Simulation summary

ordered Sc0.875In0.125N (space group I4/mmm)
functional: HSEsol
calculated energy band gap: 1.10 eV

Al2 Ga1 N3 (space group I-4m2), at 3 GPa
functional: PBEsol
minimum optical phonon frequency ω_min at the Γ point (imaginary modes negative): 211.0 cm⁻¹
mean κ_lat (T = 300 K): 129.3 W m⁻¹ K⁻¹
κ_ph(300 K) perpendicular to the c axis: 154.9 W m⁻¹ K⁻¹
average lattice thermal conductivity of the isotopically pure crystal at 300 K: 135.7 W m⁻¹ K⁻¹